According to rev-vdW-DF2, pyrite-type PdSb<sub>2</sub> has an electronic density of states near the Fermi level (within about 0.4 eV) of 0.321 states/eV per atom.